At the SevenNet-l3i5 (machine-learned potential) level, SiTeS (I212121) shows a B_0 of 18 GPa. According to LAK, NbTaLiNaS6 (R3) has a hole effective mass (harmonic mean over directions) of 1.097 m_e. At the DFT-PBEsol level, the (001) surface of LiScO2 (P41212) (6.6 Å film) shows a valence band maximum below the vacuum level of 5.03 eV. According to DFT (r2SCAN), a neutral zinc antisite on the lithium site (Zn_Li) in Zn3Li (P63/mmc) (24-atom cell, Zn-rich) has an E_form of -0.13 eV. At the DFT (LDA) level, VNb3O8 (C222) shows an atomic volume of 11.0 Å³/atom. At the DFT-PBEsol level, bismuth on the antimony site (Bi_Sb) in cuprostibite (dicopper antimonide) (1 in 8) shows an electronic DOS in a window of about ±0.4 eV centered on the Fermi energy of 0.285 states/eV per atom. At the MACE-MPA-0 (machine-learned potential) level, Y3LuO3S3 (Pm) shows a formation enthalpy of -2.85 eV atom⁻¹. At the SCAN level, a (0001) surface slab of BiRb3 (about 12 Å thick, with Cs for the outermost Rb) shows a CBM depth below vacuum of 1.65 eV. At the DFT (LDA) level, a neutral O vacancy (next to 1 Al) in In2GaAlO6 (P-6m2) (30-atom cell, from the pure elements) (remark: doubtful: it includes the strain energy of another functional's geometry) shows an E_form of 5.24 eV. At the DFT (r2SCAN) level, NiCoGeSi (Pmm2) shows an electronic DOS in a window of about ±0.2 eV centered on the Fermi energy of 0.499 states/eV per atom and a mean magnitude of the group velocity on the Fermi surface of 3.246 10⁵ m/s. According to BLYP, a titanium monosilicide(100) slab (Cmmm) (14.5 Å film) has an electronic DOS in a window of about ±0.2 eV centered on the Fermi energy of 0.643 states/eV per atom. At the DFT-PBE level, a neutral cobalt antisite on the sulfur site (Co_S) (4-fold site) in nonacobalt octasulfide (I4/mmm) (34-atom cell) shows an electronic DOS in a window of about ±0.4 eV centered on the Fermi energy of 0.542 states/eV per atom, a spin polarization near the Fermi level of 0.14 %, a net magnetic moment of the simulation cell (spin only) of 5.395 Bohr magnetons and a maximum local spin moment of 2.011 Bohr magnetons. At the DFT-PBE level, Si3N4 (P1) shows a lattice constant a of 5.663 Å, a cell length b of 7.811 Å and a lattice constant c of 7.810 Å. At the DFT-PBE level, GaAl2PAs2 (Imm2) shows an atomic volume of 22.6 Å³/atom. At the DFT-PBE level, ScLa3Ge3 (P-6m2) shows a lattice constant a of 4.683 Å, a lattice constant c of 10.64 Å, a calculated density of 5.585 g/cm³, a mean nearest-neighbour distance of 2.975 Å and a separation of the closest pair of atoms of 2.704 Å. According to PBE+D3(BJ), Cl substituting for S (site 1 of 5) in Sn3S5Se (P3m1) (1 in 20) has a ΔE_sub of -0.26 eV.